First-principles data

rhombohedral RuPaLi2O6 (space group R-3) by r2SCAN → enthalpy of formation -2.4 eV atom⁻¹